DFT results

According to r2SCAN with semicore states, an O atom (bonded to 2 In and 2 Ga at 1.96 to 2.17 Å) in amorphous InGaZnO4 (no defects, quench #7) (remark: such values missed their lab check; a learned potential made the glass) has a quadrupole coupling C_Q of ¹⁷O of 1.36 MHz.